{"compound": "MnFe₂Al₃", "space_group": "P4/mmm", "method": "PBEsol", "density ρ [g/cm^3]": 5.78, "energy relative to the most stable decomposition products [meV/atom]": 27, "D(EF) [per eV per atom]": 0.79}